Computed values

With transition-state theory on rev-vdW-DF2//r²SCAN+rVV10, we obtain for the reaction Zr-O-H* + ZrCl4 → Zr-O-ZrCl3* + HCl (next cycle's ligand exchange; following O-H* + ZrCl4 → O-ZrCl3* + HCl and then O-ZrCl3* + H2O → O-ZrCl2(OH)* + HCl and then O-ZrCl2(OH)* + H2O → O-ZrCl(OH)2* + HCl and then O-ZrCl(OH)2* + H2O → O-Zr(OH)3* + HCl; the grafted Zr is bonded to one O and one OH of the surface) on α-cristobalite SiO2(101) with a single-silanol density of 4.9 nm⁻² (slab area 1.63 nm² per cell) (remark: r2SCAN+rVV10 missed its lab check on barriers; a lower path may exist; the products lie above the transition state) a base-10 logarithm of the forward reaction rate constant (s⁻¹) from the adsorbed complex at 100 °C of 0.4, a base-10 logarithm of the forward reaction rate constant (s⁻¹) from the adsorbed complex at 200 °C of 3.0, a base-10 logarithm of the forward reaction rate constant (s⁻¹) from the adsorbed complex at 300 °C of 4.7 and a base-10 logarithm of the forward reaction rate constant (s⁻¹) from the adsorbed complex at 400 °C of 5.9.